## SnO2 [C2/c]
PBEsol results
mean bond length between the Sn site and its 4 nearest neighbours: 2.004 Å